First-principles data

At the DFT (LDA) level, rhombohedral Ge₂C₃ (space group No. 160) (at 6 GPa) shows a volume per atom of 10.2 Å³ per atom.